Calculated properties

PBEsol on rescaled r²SCAN geometries gives the Ru-H pair (Ru on Cu's site and interstitial H) in Cu (Fm-3m) (108-site supercell, 3.20 Å apart, sharing 3 host neighbours, H beside 6 Cu) (remark: not checked against measurements) a binding energy E$_b$ (positive values indicate an attractive interaction) of -0.070 eV.

RPBE on r²SCAN+rVV10 geometries gives one Ru atom on free-standing monolayer 1H-MoS$_2$ with one S vacancy in the top face, under 6% biaxial tensile strain (remark: the same calculation in r2SCAN+rVV10 missed its lab check) a binding energy at the global-minimum site with respect to the free atom, positive if bound of 4.78 eV, a penetration transition-state energy vs. free atom of -3.28 eV, a ΔE at the most stable site, relative to an adatom on the defect-free sheet of -2.19 eV and an energy relative to an adatom on the pristine sheet at the transition state for passing through of -0.69 eV.

r²SCAN gives interstitial F paired with interstitial O in CuAl$_2$ (copper dialuminide) (#140) (modelled in a 96-site supercell of the θ phase) (remark: not checked against measurements) a maximum binding energy among the configurations examined (attraction positive) of 0.326 eV.

PBEsol on rescaled r²SCAN geometries predicts that the substitutional-interstitial Al-H pair (Al on the Ir site) in Ir (iridium) (#225) (cell with 108 lattice sites, defect–defect distance 2.14 Å, 4 bridging host atoms, H 5-fold coordinated to Ir) (remark: not checked against measurements) has a binding energy E$_b$ (positive values indicate an attractive interaction) of 0.023 eV.

HSE06+rVV10 on r²SCAN+rVV10 geometries gives free-standing monolayer h-BN with a four-atom hole (one N and its three neighbours) whose 6 rim atoms each carry one H, plus one adsorbed Au atom (remark: the same calculation in r2SCAN+rVV10 missed its lab check) a binding energy at the global-minimum site with respect to the free atom, positive if bound of 0.40 eV, a penetration transition-state energy vs. free atom of 0.84 eV, a ΔE at the most stable site, relative to an adatom on the defect-free sheet of -0.08 eV and an energy relative to an adatom on the pristine sheet at the transition state for passing through of 1.17 eV.

RPBE on r²SCAN+rVV10 geometries predicts that one Ir adatom on freestanding monolayer h-BN with a ring vacancy of six atoms whose 6 edge atoms each bear one H (remark: the same calculation in r2SCAN+rVV10 missed its lab check; a lower state that displaces an atom of the sheet isn't counted) has a binding energy at the global-minimum site with respect to the free atom, positive if bound of 0.64 eV and a ΔE at the most stable site, relative to an adatom on the defect-free sheet of -0.41 eV.

HSE06+rVV10 on r²SCAN+rVV10 geometries gives Ni (single atom) / free-standing pristine 1L 1T-PtSe$_2$ (remark: the same calculation in r2SCAN+rVV10 missed its lab check) a binding energy at the global-minimum site with respect to the free atom, positive if bound of 1.58 eV.

RPBE on rescaled r²SCAN geometries gives interstitial H paired with interstitial N in Mo (molybdenum) (#229) (108 atoms in the defect-free supercell) (remark: not checked against measurements; the interaction reaches far, so further shells and periodic images may matter) a maximum binding energy among the configurations examined (attraction positive) of 0.091 eV.